First-principles data

When a hydrogen interstitial defect paired with scandium at the silicon position in 4H-SiC (4H, q = 0, Cs symmetry) is calculated with PBEsol at r2SCAN's lattice, the H–C bond length at the defect is 1.103 Å.
When an O atom (bonded to 3 In; 3.89 Å from the defect) at interstitial H (charge -1; as a hydroxyl; nearest metals Zn at 2.5 Å, In at 2.6 Å, In at 2.7 Å, In at 3.4 Å and In at 3.6 Å) in amorphous In-Ga-Zn oxide (In:Ga:Zn = 10:1:1) is calculated with DFT (r2SCAN) (remark: such values missed their lab check; a learned potential made the glass; it may ionize in a larger cell; metals trap two of the electrons, and in HSE06 such forms are almost never as stable as charge +1; includes a lasting rearrangement of the glass), the NQCC C_Q for ¹⁷O is 5.46 MHz and the ηQ is 0.43.
We ran B2GP-PLYP-D3(BJ)//ωB97X-D3(BJ) on the gas-phase dissociative electron attachment e⁻ + TiCp(NH2) → TiCp⁻ + NH2 (remark: not checked against measurements; a ground state's spin is unsure) and found that its thermochemical onset at 0 K is 3.81 eV.
When the gas-phase reaction GeH3F⁻ → GeH2F⁻ + H is calculated with ωB97M-V//ωB97X-D3(BJ) (remark: not checked against measurements; the ion is at best metastable), the reaction energy for dissociation at 0 K is 1.08 eV.
We ran hybrid DFT (HSE06) on an N atom (bonded to 4 Ga at 1.95 to 1.98 Å; 1.2 Å into the GaN from the interface at the Ga face (0001) of GaN) in a stack of Si3N4/GaN (polar faces) (remark: one small model of the interface) and found that its ground-state intrinsic atomic orbital charge q_IAO of N is -0.84 e.
We ran HSE06 on r2SCAN geometries on an O atom (bonded to 2 In, 1 Ga and 1 Zn at 1.98 to 2.25 Å) in InGaZnO4 (amorphous) (quenched, defect-free, sample ID 4) (remark: such values missed their lab check; a learned potential made the glass; the sign means little, as η is near 1) and found that its NQCC C_Q for ¹⁷O is -0.89 MHz.
We ran DFT (r2SCAN) on Mo3Pt2N [P4132] and found that its a-axis length is 6.853 Å.
We ran RPBE on rescaled rev-vdW-DF2 geometries on B substituting for one Ti atom at a depth of 1.0 Å in Si-terminated C54 TiSi2(111) (lattice constants ordered a < b < c, boron displaced from the site upon relaxation) (remark: the same calculation in rev-vdW-DF2 missed its lab check on pure metals; the clean surface is partly reconstructed; a host atom moved far off its site; reference state: metastable, as the impurity lies lower away from the site) and found that its segregation energy ΔE_seg referenced to a like site 4.7 Å beneath the surface (negative values favour this site) is -1.77 eV.
We ran DD-RSH-CAM on copper at the titanium position in anatase TiO2 [I41/amd, No. 141] (remark: less sure for a partly filled d or f shell; this method missed its lab check) and found that its (3+/2+) level relative to the valence band maximum is 1.13 eV and its (3+/2+) level's depth below the conduction band minimum is 3.53 eV.
We ran harmonic transition-state theory on RPBE//rev-vdW-DF2 on the reaction Ta(N(CH3)2)5(NH)* → Ta(N(CH3)2)5* + NH* on N-terminated ε-TaN(10-11) and found that its base-10 logarithm of the forward reaction rate constant in s⁻¹ at 200 °C is 9.5, its base-10 logarithm of the forward reaction rate constant in s⁻¹ at 300 °C is 10.0, its base-10 logarithm of the forward reaction rate constant in s⁻¹ at 400 °C is 10.4 and its lg(k_rev/s⁻¹) at 300 °C, site-normalised, unit coverages is 1.5.
We ran r2SCAN molecular dynamics on one impact of a neutral 6.8 eV Xe atom on bare Pt(111) (incident at 45° from the normal, on a line that passes 0.92 Å from Pt at the top and 1.05 Å from Pt at the top, slab at 0 K, depths below the host's highest atom, negative above it) (remark: one trajectory, not a mean) and found that its increase in potential energy at t = 357.1 fs is 1.32 eV.
We ran r2SCAN+rVV10 on monoclinic HfO2 of space group P21/c doped with V at a 6.25% cation-site fraction and N at a 3.12% anion-site fraction (σ = 0, single SQS configuration, Hf30V2O62N2) (remark: not checked against measurements) and found that its K_VRH is 189 GPa and its shear modulus (Voigt–Reuss–Hill average) is 98 GPa.